First-principles data

AsPN2Cl4 (Cm, no. 8)
functional: PBE+D3(BJ)
remark: doubtful
harmonic average of the effective mass of holes over crystal directions: 3.140 m_e

Hf2GeSiO8 (I-4m2), +3% shear strain between [110] and [001]
functional: PBEsol
harmonic average of the effective mass of holes over crystal directions: 2.870 m_e
strain energy: 3.021 meV atom⁻¹
shear stress σs: 2.869 GPa